DFT results

Formula; Space group; Case; Theory; Surface energy γ [J m-2]
Ca3O5C; I4/mcm; (1 1 0)-oriented surface; r2SCAN; 1.01